{"compound": "H2MnO2", "system": "2D slab, ε_biax = +1% in plane", "method": "PW91", "valence band maximum below the vacuum level [eV]": 2.2}
{"compound": "Zn2PBr", "system": "sheet, -1.5% uniaxial strain along a shortest lattice vector", "method": "revPBE+SOC", "remark": "doubtful", "valence band maximum below the vacuum level [eV]": 4.0}
{"compound": "ordered Sn0.5Ge0.5O2", "system": "2D slab, uniaxial strain ε_xx = +0.8%, x ∥ shortest lattice vector", "method": "HSE06", "valence band maximum below the vacuum level [eV]": 9.7}
{"compound": "YTe2I2", "system": "2D slab", "method": "r2SCAN", "valence band maximum below the vacuum level [eV]": 5.8}
{"compound": "InTe", "system": "sheet", "method": "PBE+D3(BJ)", "valence band maximum below the vacuum level [eV]": 5.5}
{"compound": "GeBi2Te4", "system": "2D slab", "method": "HSE06@PBE", "remark": "doubtful", "valence band maximum below the vacuum level [eV]": 5.3}
{"compound": "InB2N3", "system": "sheet, +3% uniaxial strain in its plane, at right angles to a shortest lattice vector, other dimensions held", "method": "LAK", "valence band maximum below the vacuum level [eV]": 5.4}
{"compound": "MoO2", "system": "2D slab, ε_biax = +4% in plane", "method": "RPBE", "valence band maximum below the vacuum level [eV]": 6.3}